Calculated properties

With TASK on r²SCAN geometries, we obtain for crystalline Si₃Ge (P-4m2) with 1.9×10²⁰ cm⁻³ of Sb impurities at 0.521% Si-site occupancy (long-range-ordered alloy, q = 0 dopant with periodic images, nearest neighbors 2 Si and 2 Ge, r2SCAN lattice of the undoped host, site point group mm2, no SOC) (remark: the same calculation in HSE06 missed its lab check; another form is close in energy, and other methods may prefer it; the sampled k-points may miss some valleys) an electron optical mass in the jellium-doped pure host at equal carrier density of 0.445 mₑ and an unscreened ωp of the jellium-compensated pristine host at equal electron concentration of 0.764 eV.
Calculations on the reaction Ga(CH3)3(g) → Ga(CH3)2* + CH3* (dissociative adsorption) at two atoms of one trimer (bare As and bare As) on clean InAs(111)B-2×2 (1.92 nm² cell) with r²SCAN+rVV10 (remark: not checked against measurements) yield a pre-reaction adsorption energy, negative when bound of -0.64 eV and an energy of reaction from isolated reactants to product, at the best site identified of -1.11 eV.
With r²SCAN ΔSCF on r²SCAN+rVV10 geometries, we obtain for a surface Pt atom (bonded to 9 Pt, and to C of the adsorbate; 1.0 Å below the adsorbate-free surface's top heavy atom; one of 2 alike) beside the adsorbed product of the step RuCp2 → Ru(C5H5)* + C5H5* on Pt(111)-(2×2) with 0.25 ML of O in fcc sites (adsorbate coverage of 0.94 per nm²) (remark: its lab check passed, but had no case like this; the program warned about the relaxation's electronic state; the product may have lower forms) a Pt 4f7/2 core-level binding energy relative to EF (calibrated against one experimental peak) of 71.27 eV, a Pt 4f7/2 binding energy shift relative to the substrate peak of 0.21 eV, a Pt 4f7/2 initial-state shift vs. the substrate line of -0.16 eV and a final-state (screening) contribution to the Pt 4f7/2 binding energy shift from the substrate line of 0.37 eV.
With rev-vdW-DF2, we obtain for NO adsorbed on Rh(111) precovered with 3.0 CH2CHCH2 per nm² (1.01 nm² cell) a q_ads (Bader) of -0.58 e, a work function change upon adsorption, ΔΦ of 0.32 eV and a highest harmonic wavenumber of the adsorbate of 1412 cm⁻¹.